Simulation summary

Calculations on Hg1 Rb1 Sc1 Se3 (C2/m, monoclinic) with r²SCAN+rVV10 yield a volume of 31 Å³ per atom.
With r²SCAN+D4, we obtain for B1 Br1 S1 (Cc, monoclinic) an E_form of -0.5 eV/atom.
Calculations on As1 Cu1 K2 (Cmcm, orthorhombic) with r2SCAN yield a net magnetization of 0.0 μB/atom.
With r2SCAN, we obtain for Cu1 Rb2 S4 Ta1 (Fddd, orthorhombic) an E_form of -1.3 eV/atom.
Calculations on Sr2PdO3 (Immm) with HSE06 yield a computed band gap of 2.1 eV.
With r²SCAN+rVV10, we obtain for CsHgSb (P63/mmc) a volume of 39 Å³ per atom.
With r²SCAN+D4, we obtain for Bi1 S2 Sb1 Se1 (P3m1, trigonal) a volume of 27 Å³ per atom.
With r²SCAN+rVV10, we obtain for KAsSe2 (Ama2) an E_form of -0.7 eV/atom.
With r2SCAN, we obtain for MgCo3SiB (P-62m) an E_form of -0.3 eV/atom.
With r2SCAN, we obtain for HfZr2Sb3 (Cmcm) a solar absorptance αs (flat surface) of 50 %, a plasmonic FOM (−Re ε/Im ε) at 800 nm of 0.00, a R at 800 nm of 50 % and a visible light transmittance of a film 10 nm thick of 24 %.
Calculations on Ra1 Sr4 (I4/m, tetragonal) with isotropic Eliashberg theory in PBEsol yield a superconducting transition temperature from isotropic Eliashberg theory of 0.0 K.
Calculations on Lu7 Ni2 Te2 (Imm2, orthorhombic) with r²SCAN+rVV10 yield a net magnetization of 0.0 μB/atom.
Calculations on N1 Nb2 S2 (P-3m1, trigonal) with optB86b-vdW yield a volumetric mass density of 5.51 g/cm³ and a total DOS at the Fermi energy of 0.33 per eV per atom.
With r2SCAN, we obtain for ordered Ga0.5Al0.5 (P4/mmm, tetragonal) a volumetric mass density of 4.86 g/cm³, a signed distance to the hull of all other phases (positive above) of 101 meV per atom, a crystal binding energy relative to isolated atoms of 3.12 eV/atom and a total DOS at the Fermi energy of 0.38 per eV per atom.
With HSE06, we obtain for Al1 O6 Sb1 Sr2 (P4/mmm, tetragonal) a computed band gap of 3.6 eV.
With r²SCAN+rVV10, we obtain for Cl6 Li2 Si1 (P-31m, trigonal) a volume of 19 Å³ per atom.
Calculations on F8 Hf1 Li2 Sr1 (I-4, tetragonal) with r2SCAN yield a volumetric mass density of 4.94 g/cm³, a signed distance to the hull of all other phases (positive above) of 5 meV per atom and a crystal binding energy relative to isolated atoms of 5.38 eV/atom.
Calculations on Al1 Cd1 Sr1 (Imma, orthorhombic) with PBE yield a volume of 26 Å³ per atom.
Calculations on Al1 Li3 Sb2 (Ibam, orthorhombic) with r²SCAN, of the electrons alone, at long wavelengths yield a birefringence Δn of 0.453 and an optical index n of 3.110.
Calculations on Cs11 Lu5 O49 W12 (R3m, rhombohedral) with r²SCAN, on the structure from r²SCAN, of the electrons alone, at long wavelengths yield a refractive index n (r2SCAN) of 1.707 and an optical birefringence from the r2SCAN functional of 0.051.
Calculations on Cs3 Se8 Zr4 (R-3m, rhombohedral) with r²SCAN+rVV10, from the Fermi surface yield a mean plasma frequency of 2.96 eV.
Calculations on NaAlSiO4 (Pna21) with r²SCAN+rVV10 (remark: without LO-TO splitting) yield a highest optical phonon frequency at Γ of 1090 cm^-1.
Calculations on TaC (P63/mmc) with r2SCAN yield a volumetric mass density of 14.46 g/cm³, a signed distance to the hull of all other phases (positive above) of 9 meV per atom, a crystal binding energy relative to isolated atoms of 8.46 eV/atom and a total DOS at the Fermi energy of 0.17 per eV per atom. When TaC (NaCl type, Fm-3m) is measured, the cohesive energy is 8.49 eV per atom. When TaC (face-centred cubic, Fm-3m) is measured, the density is 14.3 g/cm³.
Calculations on La2PBr2 (P-3m1) with anisotropic Eliashberg theory in r²SCAN yield a Tc (anisotropic Eliashberg, r2SCAN) of 0.0 K.